At the r2SCAN level, La13Ag2 in P-1 shows a La 5d partial density of states at the Fermi level per eV per La atom of 1.09, a La 4f partial density of states at the Fermi level per eV per La atom of 0.12 and an Ag 4d partial density of states at the Fermi level per eV per Ag atom of 0.072.
According to r²SCAN+rVV10, monoclinic Au$_{3}$Ge$_{2}$Bi$_{2}$ in C2/m has an Au 5d partial density of states at the Fermi level per eV per Au atom of 0.10, a Ge 4s partial density of states at the Fermi level per eV per Ge atom of 0.081, a Ge 4p partial density of states at the Fermi level per eV per Ge atom of 0.37, a Bi 6s partial density of states at the Fermi level per eV per Bi atom of 0.017 and a Bi 6p partial density of states at the Fermi level per eV per Bi atom of 0.54.
According to r2SCAN, monoclinic TiCr in P2$_{1}$/m has a Ti 3d partial density of states at the Fermi level per eV per Ti atom of 0.63 and a Cr 3d partial density of states at the Fermi level per eV per Cr atom of 0.48.
According to r2SCAN, Ba8Ru3N8 in C2/m has a Ba 5d partial density of states at the Fermi level per eV per Ba atom of 0.53, a Ru 4d partial density of states at the Fermi level per eV per Ru atom of 0.60 and a N 2p partial density of states at the Fermi level per eV per N atom of 0.18.
According to r²SCAN+rVV10, Mo2TeSe3 in Pm has a Mo 4d partial density of states at the Fermi level per eV per Mo atom of 0.15, a Te 5s partial density of states at the Fermi level per eV per Te atom of 0.002, a Te 5p partial density of states at the Fermi level per eV per Te atom of 0.13 and a Se 4p partial density of states at the Fermi level per eV per Se atom of 0.090.
According to r2SCAN, monoclinic YAgZn$_{11}$ in C2/m has an Y 4d partial density of states at the Fermi level per eV per Y atom of 0.82, an Ag 4d partial density of states at the Fermi level per eV per Ag atom of 0.039 and a Zn 3d partial density of states at the Fermi level per eV per Zn atom of 0.006.
At the r2SCAN level, orthorhombic CaZn$_{2}$Ga$_{3}$ in Immm shows a Ca 3d partial density of states at the Fermi level per eV per Ca atom of 0.34, a Zn 3d partial density of states at the Fermi level per eV per Zn atom of 0.014, a Ga 4s partial density of states at the Fermi level per eV per Ga atom of 0.095 and a Ga 4p partial density of states at the Fermi level per eV per Ga atom of 0.35.
According to r2SCAN, trigonal Ag$_{3}$In$_{4}$ in P-3 has an Ag 4d partial density of states at the Fermi level per eV per Ag atom of 0.044, an In 5s partial density of states at the Fermi level per eV per In atom of 0.11 and an In 5p partial density of states at the Fermi level per eV per In atom of 0.33.
At the r2SCAN level, trigonal Cs$_{3}$K$_{2}$ScF$_{9}$ in P-3m1 shows a Sc 3d partial density of states at the Fermi level per eV per Sc atom of 0.001 and a F 2p partial density of states at the Fermi level per eV per F atom of 0.71.
According to r2SCAN, orthorhombic Ag$_{5}$Au$_{6}$Sb in Immm has an Ag 4d partial density of states at the Fermi level per eV per Ag atom of 0.044, an Au 5d partial density of states at the Fermi level per eV per Au atom of 0.075, a Sb 5s partial density of states at the Fermi level per eV per Sb atom of 0.050 and a Sb 5p partial density of states at the Fermi level per eV per Sb atom of 0.61.
According to r2SCAN, hexagonal Ti$_{2}$RuGa$_{3}$ in P6$_{3}$/mmc has a Ti 3d partial density of states at the Fermi level per eV per Ti atom of 1.00, a Ru 4d partial density of states at the Fermi level per eV per Ru atom of 0.51, a Ga 4s partial density of states at the Fermi level per eV per Ga atom of 0.006 and a Ga 4p partial density of states at the Fermi level per eV per Ga atom of 0.081.
At the r2SCAN level, MnCoNi14 in Amm2 shows a Mn 3d partial density of states at the Fermi level per eV per Mn atom of 0.25, a Co 3d partial density of states at the Fermi level per eV per Co atom of 0.97 and a Ni 3d partial density of states at the Fermi level per eV per Ni atom of 0.98.